Computed values

Crystal & Space group & Case & Method & Remark & Result & measured \\
\hline
Ba2MgCl6 & P-62m & - & r2SCAN & - & mean high-frequency relative permittivity 3.259; directionally averaged long-wavelength refractive index 1.805 & Ba2MgCl6 (phase not stated): refractive index = 1.726 (at 589 nm, greatest principal value) \\
ZnInGaS3Te & P1 & - & PBEsol & - & mean high-frequency relative permittivity 7.322; directionally averaged long-wavelength refractive index 2.706 & - \\
Rb2Sr2AsSb & P4mm & - & PBEsol & doubtful & mean high-frequency relative permittivity 6.253; directionally averaged long-wavelength refractive index 2.501 & - \\
Sc4Se4TeS & C2/m & - & r2SCAN & doubtful & mean high-frequency relative permittivity 9.005; directionally averaged long-wavelength refractive index 3.001 & - \\
ZnHfN2 & R-3m & - & GAM & - & mean high-frequency relative permittivity 9.173; directionally averaged long-wavelength refractive index 3.029; optical anisotropy Δn (n_e − n_o) -0.322 & - \\
K2TaSCl5 & I4mm & at the lattice parameters of Rb2TaSCl5 & N12 & - & mean high-frequency relative permittivity 3.047; directionally averaged long-wavelength refractive index 1.746; optical anisotropy Δn (n_e − n_o) 0.065 & - \\
SrCaMgAsP & Cmc2_1 & - & PBEsol & doubtful & mean high-frequency relative permittivity 8.850; directionally averaged long-wavelength refractive index 2.975 & - \\
InGaSTe & Pmn21 & - & PBEsol & doubtful & mean high-frequency relative permittivity 13.40; directionally averaged long-wavelength refractive index 3.661 & - \\